Computed values

compound	space group	case	method	remark	total spin-up minus spin-down population of the Ge atoms [electrons]	total spin-up minus spin-down population of the Hf atoms [electrons]	total spin-up minus spin-down population of the O atoms [electrons]	total spin-up minus spin-down population of the P atoms [electrons]
α-quartz GeO₂	P3₁21, #152	P-for-Ge substitution neighboring a Hf-for-Ge substitution, 0 charge state, S = 1/2, symmetry close to C1	DD-PBE0 on HSE06 geometries	this charge is never the stable one	0.57	0.00	0.43	0.00